DFT results

DFT-LDA predicts that KCdCrBr6 (space group P312, no. 149) (-1% equibiaxial strain in (0001)) has a maximum local spin moment of 2.739 Bohr magnetons.